Calculated properties

According to r2SCAN ΔSCF on r2SCAN+rVV10 geometries, a surface Cu atom (bonded to 7 Cu, and to Si of the adsorbate; level with the adsorbate-free surface's top heavy atom) beside the adsorbed product of the step SiH4 → SiH3* + H* on adsorbate-free Cu(110) (θ = 0.93 nm⁻²) (remark: its lab check passed, but had no case like this; the product may have lower forms) has a Cu 2p3/2 core-level binding energy relative to E$_F$ (calibrated against one experimental peak) of 932.59 eV, a XPS chemical shift of Cu 2p3/2 from the substrate component of -0.21 eV, a Cu 2p3/2 initial-state shift vs. the substrate line of -0.49 eV and a relaxation contribution to the Cu 2p3/2 chemical shift with respect to the substrate peak of 0.28 eV.